With DFT-r2SCAN, we obtain for Ba2LaO6Rh(110) in No. 225 (12.0 Å film) a net spin moment of 0.20 Bohr magnetons per atom.